## Sc2Fe3Al (space group P63/mmc), (10-11) surface
r2SCAN results
work function: 3.30 eV

## Ni3S8 (space group R-3, rhombohedral), (01-12) slab
r2SCAN+rVV10 results
work function: 5.65 eV

## HfNi6Si4 (space group R-3m, rhombohedral), (10-11) slab
r2SCAN results
work function: 4.91 eV

## Fe6Ga2Al (space group P-3m1, trigonal), (11-20) slab
r2SCAN results
work function: 4.70 eV

## Sc3ZnO (space group Pm-3m, cubic), (211) slab
r2SCAN results
work function: 3.58 eV

## Mn2Fe3Al4 (space group P-3m1, trigonal), (10-12) slab
r2SCAN results
work function: 4.29 eV

## Tb3Ir3Ga8 (space group Immm, orthorhombic), (001) slab
r2SCAN results
work function: 3.95 eV

## HfZrNiP (space group P21/m, monoclinic), (100) slab, no spin
r2SCAN results
work function: 4.23 eV

## Ti2NbPd (space group Fm-3m, cubic), (331) slab
r2SCAN results
work function: 4.08 eV

## In5Bi3 (space group I4/mcm, tetragonal), (103) slab
r2SCAN+rVV10 results
work function: 4.19 eV

## Zr5S2 (space group C2/c), (311) surface
r2SCAN+rVV10 results
work function: 3.40 eV

## LaNi2Al5 (space group Immm, orthorhombic), (103) slab, no spin
r2SCAN results
work function: 4.09 eV

## MnNi4 (space group I4/m), (231) surface
r2SCAN results
work function: 4.36 eV

## Zr6O (space group P-31m, trigonal), (2-1-12) slab
r2SCAN results
work function: 3.32 eV

## EuAu2Hg (space group Cmcm, orthorhombic), (010) slab
r2SCAN results
work function: 3.25 eV

## CuHg2Te3 (space group Imm2), (130) surface
r2SCAN+rVV10 results
work function: 5.23 eV

## FeGa4Al (space group I4/mcm, tetragonal), (100) slab
r2SCAN results
work function: 4.20 eV

## Sr2InGe (space group P21/m, monoclinic), (10-1) slab
r2SCAN results
work function: 2.49 eV

## Er2CuAl (space group P4/mmm, tetragonal), (110) slab
r2SCAN+rVV10 results
work function: 3.63 eV

## La2Pt4B (space group P21/m, monoclinic), (10-2) slab
PBEsol results
work function: 3.35 eV

## Ba3Nb4O12 (space group P4/mmm, tetragonal), (100) slab
r2SCAN results
work function: 2.42 eV

## LaNi3Cu2 (space group P6/mmm, hexagonal), (30-31) slab, no spin
r2SCAN results
work function: 3.77 eV

## anti-CdI2-type dititanium monoxide, (01-11) slab
PBEsol results
work function: 3.56 eV

## Er4Pd3Cu (space group Im-3m, cubic), (211) slab
r2SCAN results
work function: 3.20 eV